Computed values

formula & symmetry & system & theory & remark & ΔE$_{sub}$ [eV] \\
\hline
BiAlO3 & P4mm & Ti substituting for Al, 1 in 8 & GAM & doubtful: it includes the strain energy of another functional's geometry & 0.08 \\
tetragonal BiCaPd$_6$ & #123 & zirconium replacing calcium (ZrCa), 1 of 4 replaced & vdW-DF & doubtful: it includes the strain energy of another functional's geometry & -0.87 \\
monoclinic Mo$_3$Si$_4$Ti$_2$ & #14 & aluminum replacing silicon (AlSi) (next to 4 Mo, 1 Si and 4 Ti), 1 of 16 replaced & PBEsol & - & 0.85 \\
cinnabar-type HgSe & P3221 & Nb substituting for Hg, 1 in 12 & MS1 & doubtful: it includes the strain energy of another functional's geometry & 1.00 \\
cubic PtSi$_2$ & #225 & zinc replacing platinum (ZnPt), 1 of 16 replaced & HSE06 & - & 4.26 \\
trigonal CSc$_2$ & #164 & cobalt replacing scandium (CoSc), 1 of 18 replaced & PET-OMat-S (machine-learned potential) & - & 1.26 \\
GaAlO2 & R-3m & N substituting for O, 1 in 14 & r2SCAN+D4 & - & 4.70 \\
monoclinic ordered Hf$_{0.5}$Ti$_{0.5}$S$_{1.5}$Se$_{0.5}$ & #8 & tellurium replacing sulfur (TeS) (site 6 of 6), 1 of 18 replaced & rVV10 & - & 1.28 \\
tetragonal GeRhZr$_4$ & #97 & yttrium replacing zirconium (YZr), 1 of 16 replaced & PBEsol & - & 0.43 \\
orthorhombic Br$_3$CsPb & #63 & selenium replacing bromine (SeBr) (4-fold site), 1 of 18 replaced & r2SCAN-L & doubtful: it includes the strain energy of another functional's geometry & 2.43 \\
tetragonal CaIn$_6$Y & #123 & hafnium replacing yttrium (HfY), 1 of 4 replaced & vdW-DF-cx & doubtful: it includes the strain energy of another functional's geometry & 1.57 \\
Y5AgIn4 & P4/mmm & Ge substituting for In (14-fold site), 1 in 16 & PET-OMAD-S (machine-learned potential) & - & -0.25 \\
monoclinic ordered Hg$_{0.875}$Zn$_{0.125}$Te & #6 & arsenic replacing tellurium (AsTe) (site 4 of 8), 1 of 16 replaced & r2SCAN+SOC & doubtful: it includes the strain energy of another functional's geometry & 0.77 \\
orthorhombic AgGe$_4$La$_2$Pt$_3$ & #21 & antimony replacing germanium (SbGe) (site 3 of 3), 1 of 12 replaced & optB88-vdW & doubtful: it includes the strain energy of another functional's geometry & 0.01 \\
CuAl2-type NiTa$_2$ & - & vanadium replacing nickel, 1 of 8 replaced & PBEsol & - & 1.46 \\
monoclinic Pd$_4$YZn$_8$ & #12 & magnesium replacing zinc (MgZn) (12-fold site), 1 of 16 replaced & HSE06 & - & -0.05 \\